Calculated properties

Crystal & Symmetry & System & Method & Remark & Result & measured \\
\hline
Zn$_2$OS & I$\bar{4}$2d & - & r²SCAN & - & calculated largest spacing between adjacent energy levels near the Fermi level 1.717 eV; calculated E$_{LUMO}$ − E$_{HOMO}$ 1.717 eV & ZnO0.5S0.5 (alloy): band gap = 2.6 eV (films by pulsed laser deposition and ALD) \\
SrY2Ag2Al7 & C2/m & neutral Y-on-Ag antisite, 36-atom cell, from the pure elements & r²SCAN & - & E$_f$ 1.33 eV & - \\
Sn$_3$Ge$_3$Se$_5$Te & Cm & Sb at the Ge position (next to 5 Se and 1 Te), 11.1% Sb doping & AM05 & - & calculated E$_{LUMO}$ − E$_{HOMO}$ 0.000 eV & - \\
W$_5$Al$_6$ & Cmmm & - & GGA-PBEsol & - & calculated band-gap energy 0.00 eV & - \\
ZrO$_2$(010) slab & C2/m & t$_{film}$ = 11.8 Å & vdW-DF3-opt1 & doubtful: it includes the strain energy of another functional's geometry & surface energy per unit area 1.50 J/m^2 & ZrO2 (monoclinic, P21/c): mean surface energy = 2.9 J/m² (surface enthalpy, hydrated surface, averaged over facets, calorimetry on nanoparticles) \\
TiMo5PtAl & Pmm2 & neutral Ti-on-Al antisite, 32-atom cell, from the pure elements & HSE & doubtful: it includes the strain energy of another functional's geometry & E$_f$ 0.46 eV & - \\
Ca4IrRh2PtSi4 & Pm & - & DFT-LDA & - & DOS within ~0.4 eV of E$_F$ 0.518 states/eV per atom & - \\
MgZn$_2$O$_3$(10$\bar{1}$0) slab & P$\bar{3}$m1 & t$_{film}$ = 10.4 Å & GGA-PBEsol & - & electron affinity χ 5.19 eV & - \\
Ba$_6$PtSb$_2$ & P31m & As at the Sb position, 1 in every 6 substituted & GGA-PBEsol & - & substitutional energy 0.03 eV & - \\
Fr$_2$TeS$_2$ & Cmc2$_1$ & - & TASK & - & m$_h$* (harmonic average over directions) 6.158 mₑ & - \\
TaTcIrAl & F-43m & (110) surface, 6.5 Å film & r²SCAN & - & workfunction 4.70 eV & - \\
CaLaRh$_2$Sn$_4$ & P$\bar{1}$ & - & r2SCAN+D3(BJ) & - & DOS within ~0.4 eV of E$_F$ 0.384 states/eV per atom & - \\
ordered In$_{0.75}$Ga$_{0.25}$Se & Pm$\bar{3}$m & - & GAM & doubtful & alloy formation enthalpy from the Fm$\bar{3}$m parent compounds InSe and GaSe 2.753 meV per atom & - \\
MoAs(11$\bar{2}$0) slab & P$\bar{6}$m2 & t$_{film}$ = 5.0 Å & r²SCAN & - & surface energy per unit area 1.54 J/m^2 & - \\
Pd$_2$CuSn & P4/mmm & neutral Cu-on-Sn antisite, 32 atoms per supercell & r²SCAN & - & mean outward displacement of first-shell atoms from the defect site -0.054 Å; largest host-atom relaxation distance 0.100 Å & - \\
Sr$_2$Zn$_2$HgAl & P$\bar{6}$m2 & - & SG4 & - & ΔE$_f$ -0.26 eV atom⁻¹ & - \\
Li$_2$ReBr$_6$ & P$\bar{3}$1m & 2D slab, 1 layer thick & GGA-PBEsol & not the ground state & valence band maximum below the vacuum level 6.44 eV & - \\
Ga$_6$P$_3$AsSb$_2$ & P3m1 & neutral vacant Ga site (site 4 of 6), 36 atoms per supercell & revM11 & doubtful & total spin moment m$_s$ of the cell 1 μB & - \\
ScMnSi & - & (100) slab, ca. 8 Å thick, in the ordered crystal's own setting, outermost Mn sites occupied by Cr & HSE & - & calculated band-gap energy 0.00 eV & - \\
Co$_8$Ga$_7$Ni & Fd$\bar{3}$m & pair in the far arrangement & r²SCAN & doubtful & total spin moment m$_s$ of the cell 6.714 μB & - \\
H2CdO2 & Cm & Ag substituting for Cd, 1 in 6 & HSE & - & calculated E$_{LUMO}$ − E$_{HOMO}$ 2.183 eV; total spin moment m$_s$ of the cell 1 μB; max. atomic spin moment m$_s$ 0.539 μB & - \\
BaAg$_2$Zn$_2$ & I4/mmm & Hg at the Zn position, 1 in every 10 substituted & r²SCAN & - & substitutional energy -0.43 eV & - \\
BaAl$_2$Te$_4$(101) slab & P4/nbm & t$_{film}$ = 5.2 Å & HSE & - & calculated smallest direct gap 2.892 eV & - \\
Ca$_6$Sn$_2$O & P$\bar{3}$m1 & - & r2SCAN+D3(BJ)-ATM & - & ΔE$_f$ -1.24 eV atom⁻¹ & - \\
NaAlP$_2$Se$_6$ & C2 & 2D slab, 2-layer & HSE06+D3 & - & energy of cleavage 0.20 J/m^2 & - \\
Fe$_4$Pt$_3$Ni(110) slab & P4/mmm & t$_{film}$ = 5.6 Å & r²SCAN & - & workfunction 4.90 eV & - \\
BaLaO & P4/nmm & S at the O position, 1 in every 8 substituted & r²SCAN & - & unit cell dimension a 4.315 Å; cell parameter along the c axis 13.51 Å; mean distance between the dopant and its 4 nearest neighbours 2.671 Å; lattice volume change on a per-atom basis 3.861 % & - \\
Mg$_3$Sc$_3$Pd$_2$Au & - & (10$\bar{1}$0) slab, ca. 12 Å thick, in the ordered crystal's own setting, outermost Mg sites occupied by Cd & GAM & - & workfunction 3.55 eV & - \\
B$_6$As$_5$Sb & Pm & neutral vacant As site (site 4 of 5), 48 atoms per supercell & r²SCAN & - & mean outward displacement of first-shell atoms from the defect site 0.169 Å; largest host-atom relaxation distance 0.215 Å & - \\
ZrPt$_7$Si$_2$(100) slab & I4/mmm & t$_{film}$ = 7.9 Å & HSE & doubtful: it includes the strain energy of another functional's geometry & surface energy per unit area 2.01 J/m^2 & - \\
MnNiF6 & R-3 & (11-20) surface, 9.9 Å film & r2SCAN+rVV10 & - & max. atomic spin moment m$_s$ 2.828 μB & - \\
MnBiO4 & I41/amd & (110) surface, 7.7 Å film & HSE & - & net spin moment 0.33 μB per atom & - \\